DFT results

Q: What does PBEsol give for oxygen-site arsenic (As_O) in α-aluminum(III) oxide (net charge -1 e)?
A: The As-Al bond length (2 nearest Al atoms) is 2.13 angstrom, the As–Al stretching force constant for the 2 nearest Al neighbors is 20.2 eV/Å², the distance from As to each of its 3rd to 4th closest Al neighbors is 2.22 angstrom and the As–Al bond-stretching force constant k (3rd–4th closest Al atoms) is 14.1 eV/Å².